Simulation summary

| crystal | symmetry | theory | formation energy [eV/atom] |
|---|---|---|---|
| C₁₂H₈ClFN₄O₇ | P1̄ | r2SCAN+rVV10 | -0.23 |
| In2 La7 Pt2 | Imm2 | DFT (r2SCAN) | -0.69 |
| Ag2 Al1 Fe1 O4 | P3̄m1 | r2SCAN+U | -1.69 |
| Hg1 Mg1 O8 Se2 | C2/m | DFT (r2SCAN) | -1.09 |